First-principles data

A sheet of MoReS4 (+4.5% biaxial strain in its plane) was studied in DFT (r2SCAN), where its mean distance to the nearest neighbour equals 2.406 Å, its height between the outermost atoms equals 2.996 Å, its shortest distance from S to its first shell of neighbours equals 2.398 Å and its longest distance from S to its first shell of neighbours equals 2.473 Å.